Computed values

Within DFT-r2SCAN, an O atom (bonded to 1 In, 1 Ga and 1 Zn; 3.29 Å from the defect) at an O vacancy holding two H (charge 0; as two H on metals; the missing O was bonded to 2 In and 1 Zn; nearest metals In at 2.0 Å, Zn at 2.1 Å, In at 2.1 Å, Zn at 3.6 Å and Zn at 3.6 Å) in amorphous InGaZnO4 of low density (5.53 g/cm³) (remark: not checked against measurements; a learned potential made the glass; with the core hole its sign may differ) is found to have an O 1s binding energy shift in the initial-state approximation, relative to the O mean in the pristine film of 0.03 eV and an initial-state O 1s core-level binding energy shift relative to the same atom in the defect-free structure of 0.12 eV.